formula	space group	case	method	remark	result
(11-20) Sr2PtAl surface	R3m	6.5 Å thin film	DFT-r2SCAN	-	work function Φ 2.82 eV
In6Ga2PtO8	Fm-3m	Co replacing In, substituted fraction x = 1/12	DFT-r2SCAN	-	substitution energy E_sub 2.26 eV
ScV2Ga4	I4/mmm	(101) surface, 8.0 Å film	DFT (LDA)	-	near-Fermi-level density of states (DOS, window half-width ≈ 0.2 eV) 0.987 states/eV per atom
Hf3SiN	Cmcm	-	optB88-vdW	doubtful: it includes the strain energy of another functional's geometry	formation energy from the elements -1.31 eV atom⁻¹